Calculated properties

Formula & Space group & Case & Method & Remark & Result \\
\hline
gaseous Al(NEtMe)2 & - & name: bis(ethylmethylamido)aluminium & ωB97M-V//ωB97X-D3(BJ) & - & Al-centred 3s character of the orbital holding the additional electron in the structurally relaxed anion 41 %; Al-centred 3p character of the orbital holding the additional electron in the structurally relaxed anion 34 %; N-centred 2p character of the orbital holding the additional electron in the structurally relaxed anion 10 %; weight of the relaxed anion's excess-electron orbital outside the span of the occupied free-atom shells 5 %; r$_{rms}$ (added-electron orbital, anion at its optimized geometry) 2.1 Å \\
pseudomorphic Ti/Ir(100) & - & 3 monolayers & r2SCAN+rVV10 & - & surface work function 4.22 eV; shortest distance between the first layer and substrate Ir atoms 2.71 Å; surface-layer spin moment per atom, magnitude, from Hirshfeld analysis 1.20 Bohr magnetons; d-band center of the topmost atomic layer (E$_{F}$ = 0) 1.34 eV \\
SiF on the mixed nickel/silicon-terminated NiSi (111) surface & - & - & rev-vdW-DF2 & this method missed its lab check & ΔE$_{f}$ (vs. HF(g), SiH$_{4}$(g), H$_{2}$(g)) -2.05 eV \\
a-Ga-Zn-O (cation ratio Ga:Zn = 2:1) & - & O atom (bonded to 2 Ga and 1 Zn; 3.20 Å from the defect) at an O vacancy holding two H (charge +2; as one H on metal and a hydroxyl; the missing O was bonded to 3 Ga; nearest metals Ga at 1.6 Å, Ga at 2.0 Å, Ga at 2.3 Å, Zn at 3.1 Å and Ga at 3.2 Å) & HSE06 on r2SCAN geometries & such values missed their lab check; a learned potential made the glass & ¹⁷O C_Q 6.29 MHz \\
amorphous indium gallium zinc oxide with an atomic ratio of In:Ga:Zn = 2:1:2 & - & O atom (bonded to 1 In and 3 Ga; 2.80 Å from the defect) at an O vacancy holding one H (charge -1; as H on metal; the missing O was bonded to 1 In, 1 Ga and 1 Zn; nearest metals Ga at 1.9 Å, Zn at 1.9 Å, In at 2.2 Å, In at 3.5 Å and Ga at 3.5 Å) & HSE06 on r2SCAN geometries & such values missed their lab check; a learned potential made the glass; it may ionize in a larger cell; metals trap two of the electrons, and in HSE06 such forms are almost never as stable as charge +1 & ¹⁷O C_Q 1.74 MHz \\
clean GaN(10$\bar{1}$0) surface with one substitutional indium atom at the nearest like top-layer site not directly bonded to the reacting site & - & reaction NH3(g) → NH2* + H* (dissociative adsorption; NH2 goes to the Ga atom and H to the N atom) at two bonded surface atoms (bare Ga and bare N), surface cell area 1.32 nm² & transition-state theory on rev-vdW-DF2//r2SCAN+rVV10 & r2SCAN+rVV10 missed its lab check on barriers; the adsorbed state is at another site & log10 k (s⁻¹) for barrier crossing from the adsorbed state, 700 °C 9.1; log10 k (s⁻¹) for barrier crossing from the adsorbed state, 900 °C 9.9; log10 k (s⁻¹) for barrier crossing from the adsorbed state, 1100 °C 10.4 \\
polar Pca2₁ phase of ZrO$_{2}$ with 6.25 cat.% Lu and 6.25 cat.% Nb & - & fully relaxed at zero stress, one Zr$_{28}$Lu$_{2}$Nb$_{2}$O$_{64}$ special quasirandom structure, uniform switching path that exchanges the polar and spacer layers & r2SCAN+rVV10 & - & average anion displacement relative to the cations 0.574 Å; average effective charge carried by an anion during switching -1.98 e \\
indium arsenide & - & Ti$_{\mathrm{In}}$, atoms exchanged with reservoirs of the pure elements & r2SCAN+rVV10 with HSE06 band edges & not checked against measurements & formation energy with the Fermi level at midgap -0.24 eV; defect charge state q (E$_{F}$ at midgap) 1 e \\
Hf$_{2}$CuSi$_{4}$ & Cmcm, no. 63 & r2SCAN-optimized geometry with lattice parameters c < a < b & DFT (PBEsol) & - & product of bulk resistivity and electron mean free path for current along a, with constant mean free path 16.3 ×10⁻¹⁶ Ω m²; (ρ₀λ)_b, constant mean free path 51.9 ×10⁻¹⁶ Ω m²; ρ₀λ product along c (constant mean free path approximation) 20.4 ×10⁻¹⁶ Ω m²; ρλ product (constant mean free path, from the direction-averaged conductivity) 23.1 ×10⁻¹⁶ Ω m² \\
AlN & P63mc & ordered alloy with P on 1 of 8 N sites, wurtzite structure, neutral Al8N7P cell of symmetry P3m1, in tension along [0001], other stresses relaxed & DFT (r2SCAN) & on a coarse k-mesh that may miss the band edges & band gap at the r2SCAN peak stress (highest occupied to lowest unoccupied level, zero if the solute adds carriers) 1.86 eV \\
wurtzite Al0.75Sc0.25N with Y on 8.33% of the cation sites & - & stress-free, one quasi-random Al32Sc12Y4N48 cell & DFT (PBEsol) & the same calculation in r2SCAN+rVV10 missed its lab check & k$_{t}$^2 20.2 % \\
gallium nitride & - & F$_{\mathrm{N}}$-V$_{\mathrm{Ga}}$ pair, charge +1, spin 1, about Cs symmetry, nucleus: Ga with 4 N at 1.93 to 1.95 Å, 1.93 Å from the atom with the most spin, mean of 2 alike & PBEsol on HSE06 geometries & the ground state is unsure; the isotropic part lacks core polarization & ⁶⁹Ga isotropic hyperfine coupling -41.5 MHz; anisotropic part (A∥ − a$_{iso}$)/2 of the ⁶⁹Ga hyperfine interaction 0.89 MHz \\
gas-phase reaction TeMe(vinyl) → TeMe + vinyl & - & - & a collision-limit estimate on PBE0-D3(BJ) & not checked against measurements; spin-orbit coupling is treated only roughly & upper-bound log10 k(p→∞) at 200 °C, with k in s⁻¹ -9.9; upper-bound log10 k(p→∞) at 300 °C, with k in s⁻¹ -4.9; upper-bound log10 k(p→∞) at 400 °C, with k in s⁻¹ -1.5 \\
gaseous V(OH)2 & - & name: dihydroxovanadium & B2GP-PLYP-D3(BJ)//ωB97X-D3(BJ) & not checked against measurements; a ground state's spin is unsure & AEA 0.07 eV; vertical electron detachment energy of the anion 0.05 eV \\
a free-standing (-201) film of 6 cation layers cut from β (C2/m) Ga2O3 & - & indexed on a 12.2 × 3.0 × 5.8 Å cell, 2×1 cell, with 1 × (3 O replaced by 2 N) on each face per 45 Å² cell & r2SCAN+rVV10 & not checked against measurements & deviation of the cation interplanar spacing d_1,2 from its bulk value (planes indexed from the surface, averaged over the two film surfaces) -6.7 %; deviation of the cation interplanar spacing d_2,3 from its bulk value (planes indexed from the surface, averaged over the two film surfaces) -2.4 %; deviation of the cation interplanar spacing d_3,4 from its bulk value (planes indexed from the surface, averaged over the two film surfaces) 2.6 % \\
copper & Fm$\bar{3}$m, no. 225 & Si randomly substituted for Cu, defect-to-lattice-site ratio 5.8:100 & r2SCAN on PBEsol geometries & - & estimated relative weight of Cu states in the Fermi-level PDOS 96 %; estimated relative weight of Si states in the Fermi-level PDOS 4 % \\